First-principles data

DFT (LDA) gives an atomically thin sheet of Mg2NiBr6 (C2/m, monoclinic) (1 ML) a total magnetic moment per atom of 0.2 μ_B/atom.
hybrid DFT (HSE06) gives the (100) surface of MoIr2Co (I4/mmm) (7.6 Å film) a total magnetic moment per atom of 0.6 μ_B/atom.
DFT (r2SCAN) predicts that the (11-20) face of HfNb2VN4 (P3m1, trigonal) (t_film = 5.9 Å) has a total magnetic moment per atom of 0.3 μ_B/atom.
r2SCAN+rVV10 predicts that the (110) face of HfNbMnCo (F-43m, cubic) (t_film = 8.7 Å) has a total magnetic moment per atom of 0.6 μ_B/atom.
hybrid DFT (HSE06) predicts that an atomically thin sheet of NbFeS5 (P21/m, monoclinic) (N = 2 layers) (remark: doubtful: the cells may be in different spin or electronic states, so their differences needn't come from the stated change) has a total magnetic moment per atom of 0.2 μ_B/atom.
DFT (PBEsol) predicts that FeRh4ZnPb2 (P4/mmm, tetragonal) has a total magnetic moment per atom of 0.5 μ_B/atom.
DFT (LDA) predicts that the (100) surface of MgMnSi (P4/nmm) (9.5 Å film) has a total magnetic moment per atom of 0.6 μ_B/atom.
r2SCAN+D3(BJ) gives ErSCl (Pmmn) a total magnetic moment per atom of 1.0 μ_B/atom.